Calculated properties

cubic ordered Ga0.875Al0.125As (space group F-43m, no. 216), W_i, alloy with an ordered atomic arrangement by DD-RSH-CAM => distance from the W atom to its nearest neighbour, Ga (charge +3) 2.69 Å, distance from the W atom to its nearest neighbour, Ga (charge +2) 2.57 Å, distance from the W atom to its nearest neighbour, Ga (charge +1) 2.55 Å, distance from the W atom to its nearest neighbour, Ga (charge 0) 2.55 Å
tetragonal ordered Ga0.5Al0.5Sb (space group P-4m2, no. 115), W_i, alloy with an ordered atomic arrangement by HSE06 => distance from the W atom to its nearest neighbour, Ga (charge +2) 2.67 Å, distance from the W atom to its nearest neighbour, Ga (charge +1) 2.65 Å